Computed values

Formula & Space group & System & Theory & Work function [eV] \\
\hline
LiMgPtAl & F$\bar{4}$3m & (210) face & PBEsol & 3.34 \\
Mn2Ru3Al4 & P-3m1 & (10-13) surface & r2SCAN & 4.68 \\
NaCaRh$_{4}$Ge$_{4}$ & P4/mmm & (001) face & r2SCAN & 2.59 \\
Ti3GaC & Cmcm & (010) surface & r2SCAN & 4.13 \\